## non-crystalline In-Zn oxide of metal composition In:Zn = 1:3, H atom (neighbours Zn at 1.73 Å (which has 4 O), Zn at 2.13 Å (5 O); nearest O at 2.12 and 2.66 Å) with the most spin in its sphere at interstitial H (charge 0; as H on metal; nearest metals Zn at 1.7 Å, Zn at 2.1 Å, Zn at 2.8 Å, Zn at 3.0 Å and Zn at 3.1 Å)
LAK on r2SCAN geometries results
remark: a learned potential made the glass; the structure isn't a minimum in HSE06; this form is never the stable one in HSE06
isotropic ¹H hyperfine coupling: 874 MHz
principal ¹H hyperfine value (smallest in size): 872 MHz
principal ¹H hyperfine value (middle in size): 875 MHz
principal ¹H hyperfine value (largest in size): 876 MHz